Task: estimate the r²SCAN+U result for rhombohedral Ba2CoB6O12 [R-3, #148].
Answer: highest phonon frequency 1542 cm-1, mean phonon frequency 576 cm-1, Debye temperature of the mean phonon frequency 1105 K, widest phonon gap 177 cm-1, zero point energy 107.2 meV/atom and isochoric specific heat at 298 K 0.531 J/(g K)

Task: estimate the r²SCAN+rVV10 result for YCl3 [C2/m].
Answer: highest phonon frequency 313 cm-1, highest longitudinal phonon frequency at gamma 311 cm-1, mean phonon frequency 161 cm-1, Debye temperature of the mean phonon frequency 309 K, widest phonon gap 57 cm-1 and zero point energy 30.0 meV/atom

Q: What does r2SCAN give for monoclinic KCuGaF6 [P2_1/c, #14]?
A: The highest phonon frequency is 604 cm-1, the highest longitudinal phonon frequency at gamma is 604 cm-1, the mean phonon frequency is 263 cm-1, the Debye temperature of the mean phonon frequency is 505 K, the widest phonon gap is 0 cm-1 and the zero point energy is 49.0 meV/atom.

Task: estimate the r2SCAN result for cubic CaGd2O4 [Fd-3m, #227].
Answer: highest phonon frequency 548 cm-1, mean phonon frequency 281 cm-1, Debye temperature of the mean phonon frequency 539 K, widest phonon gap 56 cm-1, zero point energy 52.3 meV/atom and isochoric specific heat at 298 K 0.351 J/(g K)

Q: What does r²SCAN+U give for CoMnSc2O6 [P21/c]?
A: The highest phonon frequency is 706 cm-1, the highest longitudinal phonon frequency at gamma is 701 cm-1, the mean phonon frequency is 374 cm-1, the Debye temperature of the mean phonon frequency is 717 K, the widest phonon gap is 0 cm-1 and the zero point energy is 69.5 meV/atom.

Q: What does r²SCAN+rVV10 give for orthorhombic Ba2MgZrS5 [Cmc2_1, #36]?
A: The highest phonon frequency is 428 cm-1, the highest longitudinal phonon frequency at gamma is 428 cm-1, the mean phonon frequency is 188 cm-1, the Debye temperature of the mean phonon frequency is 361 K, the widest phonon gap is 9 cm-1 and the zero point energy is 35.0 meV/atom.

Q: What does r²SCAN+U give for 2H-silver iron oxide [P6_3/mmc, #194]?
A: The highest phonon frequency is 665 cm-1, the mean phonon frequency is 306 cm-1, the Debye temperature of the mean phonon frequency is 587 K, the widest phonon gap is 0 cm-1, the zero point energy is 56.9 meV/atom and the isochoric specific heat at 298 K is 0.413 J/(g K).

Task: estimate the r2SCAN result for defect stannite zinc selenogallate.
Answer: highest phonon frequency 293 cm-1, highest longitudinal phonon frequency at gamma 292 cm-1, mean phonon frequency 159 cm-1, Debye temperature of the mean phonon frequency 306 K, widest phonon gap 10 cm-1 and zero point energy 29.6 meV/atom

Task: estimate the r²SCAN+rVV10 result for Cu3(SeO3)2Br2 [C2/m].
Answer: highest phonon frequency 839 cm-1, mean phonon frequency 305 cm-1, Debye temperature of the mean phonon frequency 586 K, widest phonon gap 59 cm-1, zero point energy 56.8 meV/atom and isochoric specific heat at 298 K 0.431 J/(g K)

Q: What does r2SCAN give for hexagonal Sr5(AsO4)3F [P6_3/m, #176]?
A: The highest phonon frequency is 877 cm-1, the highest longitudinal phonon frequency at gamma is 877 cm-1, the mean phonon frequency is 337 cm-1, the Debye temperature of the mean phonon frequency is 646 K, the widest phonon gap is 347 cm-1 and the zero point energy is 62.7 meV/atom.

Q: What does r²SCAN+rVV10 give for orthorhombic ordered Hg0.5Cd0.5Te [Pmn2_1, #31]?
A: The highest phonon frequency is 157 cm-1, the highest longitudinal phonon frequency at gamma is 157 cm-1, the mean phonon frequency is 92 cm-1, the Debye temperature of the mean phonon frequency is 176 K, the widest phonon gap is 9 cm-1 and the zero point energy is 17.1 meV/atom.

Q: What does r²SCAN+rVV10 give for monoclinic Gd(NO3)(OH)2 [P2_1, #4]?
A: The highest phonon frequency is 3738 cm-1, the highest longitudinal phonon frequency at gamma is 3738 cm-1, the mean phonon frequency is 743 cm-1, the Debye temperature of the mean phonon frequency is 1425 K, the widest phonon gap is 2119 cm-1 and the zero point energy is 138.2 meV/atom.

Task: estimate the r²SCAN+rVV10 result for orthorhombic rubidium calcium tribromide (RbCaBr3) [Pnma, #62].
Answer: highest phonon frequency 249 cm-1, highest longitudinal phonon frequency at gamma 249 cm-1, mean phonon frequency 100 cm-1, Debye temperature of the mean phonon frequency 193 K, widest phonon gap 33 cm-1 and zero point energy 18.7 meV/atom

Q: What does r²SCAN+rVV10 give for rhombohedral SbSiSe3 [R-3, #148]?
A: The highest phonon frequency is 543 cm-1, the mean phonon frequency is 169 cm-1, the Debye temperature of the mean phonon frequency is 323 K, the widest phonon gap is 121 cm-1, the zero point energy is 31.3 meV/atom and the isochoric specific heat at 298 K is 0.298 J/(g K).

Q: What does r2SCAN give for monoclinic trilithium tantalate (Li3TaO4) [C2/m, #12]?
A: The highest phonon frequency is 827 cm-1, the highest longitudinal phonon frequency at gamma is 826 cm-1, the mean phonon frequency is 378 cm-1, the Debye temperature of the mean phonon frequency is 725 K, the widest phonon gap is 0 cm-1 and the zero point energy is 70.2 meV/atom.

Q: What does r2SCAN give for trigonal ZnGaAlF6 [P312, #149]?
A: The highest phonon frequency is 645 cm-1, the highest longitudinal phonon frequency at gamma is 645 cm-1, the mean phonon frequency is 281 cm-1, the Debye temperature of the mean phonon frequency is 538 K, the widest phonon gap is 54 cm-1 and the zero point energy is 52.2 meV/atom.

Q: What does r2SCAN give for orthorhombic Ca2MgPd2 [Immm, #71]?
A: The highest phonon frequency is 291 cm-1, the mean phonon frequency is 144 cm-1, the Debye temperature of the mean phonon frequency is 277 K, the widest phonon gap is 20 cm-1, the zero point energy is 26.8 meV/atom and the isochoric specific heat at 298 K is 0.375 J/(g K).

Q: What does r²SCAN+rVV10 give for KNdSiS4 [P21]?
A: The highest phonon frequency is 597 cm-1, the highest longitudinal phonon frequency at gamma is 596 cm-1, the mean phonon frequency is 224 cm-1, the Debye temperature of the mean phonon frequency is 431 K, the widest phonon gap is 99 cm-1 and the zero point energy is 41.8 meV/atom.

Task: estimate the r2SCAN result for hexagonal Mg2SbN [P6_3/mmc, #194].
Answer: highest phonon frequency 629 cm-1, mean phonon frequency 284 cm-1, Debye temperature of the mean phonon frequency 544 K, widest phonon gap 13 cm-1, zero point energy 52.7 meV/atom and isochoric specific heat at 298 K 0.449 J/(g K)

Task: estimate the r²SCAN+U result for perovskite cerium scandate.
Answer: highest phonon frequency 660 cm-1, mean phonon frequency 310 cm-1, Debye temperature of the mean phonon frequency 594 K, widest phonon gap 58 cm-1, zero point energy 57.6 meV/atom and isochoric specific heat at 298 K 0.435 J/(g K)

Q: What does r²SCAN+U give for Sc2GaVO6 [R3]?
A: The highest phonon frequency is 698 cm-1, the highest longitudinal phonon frequency at gamma is 698 cm-1, the mean phonon frequency is 367 cm-1, the Debye temperature of the mean phonon frequency is 704 K, the widest phonon gap is 0 cm-1 and the zero point energy is 68.3 meV/atom.

Task: estimate the r²SCAN+U result for triclinic MnVO(PO4) [P-1, #2].
Answer: highest phonon frequency 1130 cm-1, highest longitudinal phonon frequency at gamma 1128 cm-1, mean phonon frequency 456 cm-1, Debye temperature of the mean phonon frequency 874 K, widest phonon gap 298 cm-1 and zero point energy 84.7 meV/atom

Q: What does r2SCAN give for tetragonal PtSe [P4_2/mmc, #131]?
A: The highest phonon frequency is 286 cm-1, the mean phonon frequency is 170 cm-1, the Debye temperature of the mean phonon frequency is 326 K, the widest phonon gap is 15 cm-1, the zero point energy is 31.6 meV/atom and the isochoric specific heat at 298 K is 0.170 J/(g K).

Task: estimate the r2SCAN result for monoclinic KNaZnP2O7 [P2_1/c, #14].
Answer: highest phonon frequency 1219 cm-1, highest longitudinal phonon frequency at gamma 1219 cm-1, mean phonon frequency 445 cm-1, Debye temperature of the mean phonon frequency 853 K, widest phonon gap 167 cm-1 and zero point energy 82.7 meV/atom